* h-boron nitride, point defect Hᵢ, at the measured lattice, charge -1, atom: B with 1 H at 1.21 Å and 3 N at 1.54 Å, 1.2 Å from the defect: PBEsol ΔSCF on r2SCAN geometries (remark: such values missed their lab check, which had only other elements) B 1s XPS chemical shift relative to the defect-free host -2.54 eV